compound & symmetry & method & V/N [Å³/atom] \\
\hline
CaLaRe4Si4C2 & P4/mmm & DFT-r2SCAN & 15.4 \\
cubic perovskite CsCdF3 & Pm-3m & PBE0 & 18.2 \\
Ba3VO5 & I4/mcm & DFT-PBE & 17.8 \\
GeH3AsO6 & P63 & DFT-r2SCAN & 9.0 \\